Calculated properties

At the r2SCAN+rVV10 level, trimethyl(pyrrolidino)silane adsorbed on diamond(100)-(2×1), with one H on each dimer atom (coverage 0.99 per nm², intact) shows a substrate deformation energy E_def,sub of 0.00 eV, an adsorbate deformation energy of 0.03 eV, an E_int between the deformed adsorbate and surface of -0.64 eV and a nonlocal dispersion contribution to the adsorption energy of -0.52 eV.

At the r2SCAN+rVV10 level, ZnEt2 adsorbed on β-Si3N4(0001) with 6.0 F and 6.0 NH per nm² (intact molecule, surface coverage 0.67 nm^-2) shows a substrate deformation energy E_def,sub of 0.01 eV, an adsorbate deformation energy of 0.00 eV, an E_int between the deformed adsorbate and surface of -0.59 eV and a nonlocal dispersion contribution to the adsorption energy of -0.38 eV.

At the r2SCAN+rVV10 level, GaMe3 adsorbed on bare Ge(100), with buckled dimers (p(2×2)) (intact molecule, surface coverage 0.78 nm^-2) (remark: distant slab atoms move, so it may depend on the cell's size; at best metastable, as a reacted form is lower in r2SCAN+rVV10) shows a substrate deformation energy E_def,sub of 0.23 eV, an adsorbate deformation energy of 0.13 eV, an E_int between the deformed adsorbate and surface of -0.93 eV and a nonlocal dispersion contribution to the adsorption energy of -0.33 eV.

At the r2SCAN+rVV10 level, dimethylaluminium chloride adsorbed on adsorbate-free Co(0001) (intact molecule, surface coverage 1.19 nm^-2) (remark: partly dissociated, with a bond stretched by over 18%; at best metastable, as a reacted form is lower in r2SCAN+rVV10) shows a substrate deformation energy E_def,sub of 0.13 eV, an adsorbate deformation energy of 3.37 eV, an E_int between the deformed adsorbate and surface of -5.23 eV and a nonlocal dispersion contribution to the adsorption energy of -0.55 eV.